Calculated properties

Task: estimate the PBE0-D3(BJ) result for the gas-phase reaction SnH3(OiPr) → SnH2 + iPrOH.
Answer: magnitude of the transition state's imaginary frequency 1374 cm-1, Sn-H distance in the transition state (breaking bond) 1.765 Å, Sn-O distance in the transition state (breaking bond) 2.152 Å and O-H distance in the transition state (forming bond) 1.488 Å

Task: estimate the DFT-PBEsol result for interfacial Al in the Rh(111)/N-TiN(111) coincidence interface (N-terminated TiN) (one solute atom per 1.00 nm², with TiN strained -0.4% and -0.4% to fit a 16:13 surface-cell match at 13.9° rotation) (remark: the same calculation in r2SCAN missed its lab check; an idealized interface, with no sites tried inside the TiN).
Answer: Rice-Wang change in the work of separation per solute atom (negative if embrittling) (solute on the Rh fracture surface) -0.22 eV

Task: estimate the DFT-HSE06 result for the Al<sub>Si</sub> defect in quartz (silica) (P3<sub>2</sub>21) (charge +1, spin 1, about C2 symmetry, nucleus: Si with 4 O at 1.59 to 1.69 Å, 1.69 Å from the atom with the most spin, mean of 2 alike) (remark: HSE06, which gave the structure, may spread the hole too far; the isotropic part lacks core polarization).
Answer: isotropic ²⁹Si hyperfine coupling a 14.2 MHz and axial ²⁹Si hyperfine coupling b (A∥ = a + 2b) 0.36 MHz

Task: estimate the HSE06 ΔSCF on r2SCAN geometries result for an O atom (neighbours In at 2.09 Å (which has 5 O), In at 2.17 Å (6 O), In at 2.28 Å (6 O), In at 2.42 Å (6 O)) in amorphous mixed oxide of indium, gallium and zinc in the atomic proportions 3:2:1 (pristine, quenched model 1) (remark: not checked against measurements; a learned potential made the glass).
Answer: core-level O 1s binding-energy shift (relative to its element's mean in the defect-free film) -0.57 eV

Task: estimate the HSE06 on r2SCAN geometries result for an H atom (neighbours In at 1.84 Å (which has 5 O), In at 2.12 Å (5 O); nearest O at 2.61 and 2.63 Å) at interstitial H (charge -1; as H on metal; nearest metals In at 1.8 Å, In at 2.1 Å, In at 2.8 Å, In at 2.8 Å and In at 2.8 Å) in amorphous In-Ga-Zn oxide (In:Ga:Zn = 10:1:1) (remark: such values missed their lab check, which had only other elements; a learned potential made the glass; usually not the lowest form at this charge).
Answer: quadrupole coupling C_Q of ²H 0.040 MHz and field-gradient asymmetry η 0.56

Q: What does r2SCAN+rVV10 give for one CH4 molecule on free-standing monolayer h-BN with a triangular nine-atom hole (six B and three N) whose 9 rim atoms each carry one H (at the TS for diffusion through the layer)?
A: The harmonic wavenumber of the guest with the sheet held still (7th highest mode) is 1338 cm-1, the harmonic wavenumber of the guest with the sheet held still (8th highest mode) is 1329 cm-1, the harmonic wavenumber of the guest with the sheet held still (9th highest mode) is 1293 cm-1, the harmonic wavenumber of the guest with the sheet held still (10th highest mode) is 441 cm-1, the harmonic wavenumber of the guest with the sheet held still (11th highest mode) is 185 cm-1 and the harmonic wavenumber of the guest with the sheet held still (12th highest mode) is 155 cm-1.

Task: estimate the RPBE//r2SCAN+rVV10 result for the reaction Hf* + 4 F* + 2 Si(CH3)3(OCH3)(g) → Hf vacancy + HfF2(OCH3)2(g) + 2 SiF(CH3)3(g) at a top Hf atom (originally bonded to already come out onto the surface, 6.3 Å from its site, and has 6 F) on fluorinated monoclinic HfO2(-111), with 18.3 F per nm² (in a rebuilt form of the surface, 1.31 nm² cell) (remark: r2SCAN+rVV10 missed its lab check on which materials etch; the surface has many rebuilt forms, and lower ones may exist; the surface is metastable, as it has a lower form).
Answer: overall reaction energy per atom removed 0.72 eV

Q: What does r2SCAN with semicore states give for an O atom (bonded to 1 Ga and 2 Zn at 1.82 to 1.93 Å) in amorphous In-Ga-Zn oxide (In:Ga:Zn = 1:1:2) (defect-free, quenched sample 2) (remark: such values missed their lab check; a learned potential made the glass)?
A: The quadrupole coupling C_Q of ¹⁷O is 3.62 MHz.

Q: What does DFT-PBEsol give for Ca-Ti co-doped wurtzite Al<sub>0.67</sub>Sc<sub>0.33</sub>N with 4.17% Ca and 4.17% Ti on the cation sites (cell and ions relaxed to zero stress, one Al<sub>28</sub>Sc<sub>16</sub>Ti<sub>2</sub>Ca<sub>2</sub>N<sub>48</sub> SQS cell, single ferroelectric domain) (remark: the same calculation in r2SCAN+rVV10 missed its lab check)?
A: The piezoelectric constant d33 is 38.2 pm/V, the piezoelectric constant d31 is -13.6 pm/V, the piezoelectric constant d15 is -2.7 pm/V and the piezoelectric constant d33,f of a clamped film (along c) is 16.73 pm/V.

Q: What does rev-vdW-DF2//r2SCAN+rVV10 give for the reaction Si2H5* → SiH2* + SiH3* (decomposition of an adsorbed fragment; the group's SiH3 moves to a surface Si atom that is three or more bonds from its site, and its Si atom bonds to a surface Si atom that is bonded to its site) at neighbouring atoms of two dimers in one row (Si-Si2H5 and Si-H) on otherwise clean silicon (001)-(2×1) surface (A = 2.36 nm² per surface cell) (remark: not checked against measurements; a bare dimer is flat rather than buckled in some state; its electronic state is in doubt)?
A: The reaction energy (to the product, at the best site found) is -0.81 eV.

Q: What does HSE06-D3(BJ)//r2SCAN+rVV10 give for the reaction Br* + H* → HBr(g) (recombinative desorption) at neighbouring atoms of two dimers in one row (Ge-Br and Ge-H) on otherwise clean germanium (001)-(2×1) surface (A = 2.56 nm² per surface cell) (remark: not checked against measurements)?
A: The reaction energy (to the separated products) is 1.94 eV.

Q: What does r2SCAN-D4//ωB97X-D3(BJ) give for the gas-phase ion-pair formation e⁻ + TaMeCl → TaCl⁺ + CH3⁻ + e⁻ (remark: not checked against measurements; a ground state's spin is unsure)?
A: The thermochemical threshold energy at 0 K is 10.49 eV.

Task: estimate the r2SCAN+rVV10//rev-vdW-DF2 result for solid Os3(C5HF6N2)(CO)10H (C5HF6N2 has SMILES FC(F)(F)c1cc(C(F)(F)F)[n-]n1) (molecular solid crystallizing in P21/c, primitive cell containing 4 formula units) (remark: the same calculation in rev-vdW-DF2 missed its lab check on differences between like compounds).
Answer: static sublimation energy (no vibrations) 148.6 kJ/mol and sublimation enthalpy at 298 K (estimated as the static energy minus 2RT) 143.6 kJ/mol

Task: estimate the DFT-r2SCAN result for O interstitial in low-density amorphous InGaZnO<sub>4</sub> (5.53 g/cm³) (charge 0, as a peroxide ion, with O bonded to Ga at 1.99 Å, Zn at 2.10 Å, Zn at 2.43 Å, and O bonded to Zn at 1.98 Å, Zn at 2.01 Å) (remark: a learned potential made the glass).
Answer: O-O bond length 1.487 Å, highest harmonic wavenumber of the defect's atoms, with the host held 843 cm-1 and mean Bader charge of that O -0.70 e

Task: estimate the HSE06 on r2SCAN geometries result for 1.85 at.% Te-substituted Ge (Fd-3m, impurity density 8.1×10²⁰ cm⁻³) (periodic dopants in the neutral charge state, undoped r2SCAN lattice vectors, spin-orbit effects omitted, bottom of the conduction band taken at L) (remark: not checked against measurements; the sampled k-points may miss some valleys).
Answer: Fermi level above the conduction band edge (undoped host with as many electrons in jellium) 0.566 eV

Task: estimate the LAK + Boltzmann transport result for fcc Al(111) with a flat, clean surface (primitive surface cell) (remark: the same calculation in r2SCAN missed its lab check).
Answer: diffuseness 1 - p of electron scattering (share of drift momentum lost, 0 if specular) 0.486, added resistivity times thickness per surface of a thick film 4.69 μΩ cm nm, diffuseness 1 - p of electron scattering (share of drift momentum lost, 0 if specular) (before relaxation) 0.485 and added resistivity times thickness per surface of a thick film (if it were fully diffuse) 9.67 μΩ cm nm

Task: estimate the DD-PBE0 result for Cl_O in a-Ga<sub>2</sub>O<sub>3</sub> (in place of an O atom that had three Ga nearest neighbors at 1.86, 1.86 and 1.91 Å) (remark: a learned potential made the glass; not checked against measurements; one site in one model).
Answer: reaction energy of filling the O vacancy (negative if favourable) (from ½Cl2, charge 0 when empty and +1 when filled, Fermi level at the conduction band minimum) 0.01 eV and reaction energy of filling the O vacancy (negative if favourable) (from ½Cl2, charge +2 when empty and +1 when filled, Fermi level at the conduction band minimum) -3.87 eV

Task: estimate the DFT-r2SCAN result for the Fe<sub>Al</sub> defect in AlN (aluminum nitride) (neutral defect with 5 unpaired electrons).
Answer: distance from Fe to N (the 3 nearest N) 1.96 Å, stretching force constant between Fe and N (the 3 nearest N) 8.7 eV/Å², distance from Fe to N (the 4th nearest N) 1.97 Å and stretching force constant between Fe and N (the 4th nearest N) 7.4 eV/Å²

Q: What does DFT-r2SCAN give for HfO<sub>2</sub> in the tetragonal P42/nmc structure with Nd replacing 6.25% of the cations, charge-balanced by vacancies on 1.56% of the O sites (coherent with the (111) plane of the polar phase at 0% biaxial strain, in its own most stable orientation, one SQS supercell (Hf<sub>30</sub>Nd<sub>2</sub>O<sub>63</sub>)) (remark: the same calculation in r2SCAN+rVV10 missed its lab check; the tetragonal cell is distorted, and is tetragonal only on average)?
A: The mean static permittivity (at fixed strain) is 38.2, the static permittivity normal to the film (at fixed strain, with its fourfold axis at about 55° to the film's normal) is 39.2, the lowest principal static permittivity (at fixed strain) is 23.6, the middle principal static permittivity (at fixed strain) is 33.4 and the highest principal static permittivity (at fixed strain) is 57.5.

Q: What does DFT-r2SCAN give for an O atom (bonded to 3 In and 1 Zn; 3.40 Å from the defect) at interstitial H (charge -1; as a hydroxyl; nearest metals Zn at 2.4 Å, Zn at 2.5 Å, Zn at 2.5 Å, Ga at 2.7 Å and In at 2.8 Å) in amorphous mixed oxide of indium, gallium and zinc in the atomic proportions 5:1:6 (remark: such values missed their lab check; a learned potential made the glass; it may ionize in a larger cell; metals trap two of the electrons, and in HSE06 such forms are almost never as stable as charge +1; includes a lasting rearrangement of the glass)?
A: The quadrupole coupling C_Q of ¹⁷O is 2.82 MHz and the field-gradient asymmetry η is 0.48.

Q: What does transition-state theory on r2SCAN+rVV10 give for an isolated Nb adatom on 2 ML of pseudomorphic Nb on Mo(110) (remark: not checked against measurements; functionals disagree on its spin; the added element's arrangement is assumed)?
A: The rate per path of hopping in the easiest direction (25 °C) is 2.2e+09 s⁻¹, the rate per path of hopping in the easiest direction (100 °C) is 8.6e+09 s⁻¹ and the rate per path of hopping in the easiest direction (250 °C) is 4e+10 s⁻¹.

Task: estimate the rev-vdW-DF2//r2SCAN+rVV10 result for the etch step (*Ge)(*Si)SiCl2 + HCl(g) → (*Si)SiCl3 + *GeH (HCl breaking the Si-Ge back bond; once the site has reacted with 1 Cl2) on Si0.5Ge0.5(100)-(2×1), with one Cl on each dimer atom (1.22 nm² cell) (remark: not checked against measurements; includes the strain of a crowded layer; one random arrangement of the alloy; other bonds change too).
Answer: reaction energy (from the separated reactants to the product) 0.40 eV

Q: What does r2SCAN+rVV10//rev-vdW-DF2 give for the formation of acac* and O* from CH<sub>3</sub>C(O)<sub>2</sub>CHC(CH<sub>3</sub>)O* on the (10-15) surface of Ru (acac: acetylacetonate) (remark: not checked against measurements)?
A: The reaction energy (each species adsorbed separately) is -0.82 eV.

Task: estimate the r2SCAN + harmonic transition-state theory result for missing O atom near the interface of amorphous SiO<sub>2</sub> with amorphous InGaZnO<sub>4</sub> (0.7 Å into the amorphous InGaZnO4 from interface 2, total charge +2, reaction: H in the O vacancy + H on a nearby anion → the vacancy + H2) (remark: one path at one site in one model; may include a change elsewhere in the stack; only H's modes are counted, with one too many at the saddle; no tunnelling; not checked against measurements).
Answer: kinetic isotope effect on the forward rate, hydrogen over deuterium (at 125 °C) 3.0, kinetic isotope effect on the forward rate, hydrogen over deuterium (at 400 °C) 1.8, kinetic isotope effect on the reverse rate, hydrogen over deuterium (at 125 °C) 1.7 and kinetic isotope effect on the reverse rate, hydrogen over deuterium (at 400 °C) 1.4

Q: What does optB86b-vdW on r2SCAN geometries give for the Au<sub>Ti</sub> defect in TiAl<sub>3</sub> (titanium trialuminide) (I4/mmm) (rich limits from the elemental reference phases or the onset of spontaneous vacancy formation, neglecting secondary compound phases) (remark: not checked against measurements)?
A: The solution energy (Ti-rich, Au from bulk Au) is 1.52 eV and the solution energy (Al-rich, Au from bulk Au) is -0.09 eV.

Q: What does ωB97M-V//ωB97X-D3(BJ) give for the gas-phase dissociation AlH(iBu)⁺ → Al(iBu)⁺ + H (remark: not checked against measurements)?
A: The dissociation energy at 0 K is 3.08 eV.

Task: estimate the r2SCAN on HSE06 geometries result for the La<sub>Al</sub> defect in alpha-alumina (charge +1, spin 1/2, about C1 symmetry, nucleus: La with 10 O at 2.14 to 3.05 Å, part of the defect, 4.12 Å from the atom with the most spin) (remark: the isotropic part lacks core polarization).
Answer: isotropic ¹³⁹La hyperfine coupling a 39.4 MHz and axial ¹³⁹La hyperfine coupling b (A∥ = a + 2b) 64.5 MHz

Q: What does transition-state theory on r2SCAN+rVV10 give for the reaction O-H* + Ru(tmm)(CO)3 → O-Ru(CO)3(tmm·H)* (Ru(tmm)(CO)3 = tricarbonyl(trimethylenemethane)ruthenium) on β-Si<sub>3</sub>N<sub>4</sub>(0001) surface with OH and NH densities of 6.0 and 6.0 nm⁻², respectively (1.50 nm² supercell, gas pressure 10 Pa) (remark: this method missed its lab check on sticking probabilities; a lower path may exist; the slab has a lower form)?
A: The Arrhenius activation energy of the reaction from the adsorbed state (250 °C) is 1.39 eV, the log10 of the prefactor of the reaction from the adsorbed state in s⁻¹ (250 °C) is 12.6, the log10 of the rate constant of the reaction from the adsorbed state in s⁻¹ (250 °C) is -0.8, the log10 of the reverse rate constant in s⁻¹ (250 °C) is 0.9 and the log10 of the forward rate per site in s⁻¹, ignoring the reverse reaction (250 °C) is -8.6.

Q: What does DFT-r2SCAN give for the Nb<sub>Si</sub> defect in zircon-type ZrSiO<sub>4</sub>?
A: The Bader charge of the Nb atom (defect charge +1) is 2.73 e, the Bader charge of the Nb atom (defect charge 0) is 2.38 e and the Bader charge of the Nb atom (defect charge -1) is 2.05 e.

Task: estimate the rev-vdW-DF2 on r2SCAN+rVV10 geometries result for isolated Pd atom on defective free-standing ML 1T-ZrS<sub>2</sub> (one V_S, upper S sublayer) (remark: not checked against measurements).
Answer: barrier to pass through the sheet from where it lands (from above) 1.84 eV and barrier to pass through the sheet from where it lands (from below) 1.31 eV

Q: What does LAK give for PPd<sub>5</sub>Zn (P4/mmm) (r²SCAN geometry)?
A: The product ρλ of resistivity and mean free path (constant mean free path, along a) is 17.3 ×10⁻¹⁶ Ω m², the product ρλ of resistivity and mean free path (constant mean free path, along c) is 12.4 ×10⁻¹⁶ Ω m² and the product ρλ of resistivity and mean free path (constant mean free path, from the conductivity's mean over directions) is 15.3 ×10⁻¹⁶ Ω m².

Task: estimate the DFT-PBEsol result for N solute at the CSL-matched Mo(110)‖Ti(0001) interface (Γ = 1/1.05 atoms/nm², 15:14 interface supercell, twisted by 0.4°, Ti lattice strained 1.4% and -0.6%) (remark: the same calculation in r2SCAN missed its lab check; an idealized interface, with no sites tried inside the Ti; the partner has distorted).
Answer: Rice-Wang change in the work of separation per solute atom (negative if embrittling) (solute on the Mo fracture surface) 1.39 eV